Calculated properties

Formula & System & Theory & Remark & m_loc(Mo), q = -1, PAW-sphere projection [Bohr magnetons] \\
\hline
monoclinic HfO2 & Mo interstitial (Mo_i) & r2SCAN meta-GGA & the spin is unsure; a lower state may be missing & 0.90 \\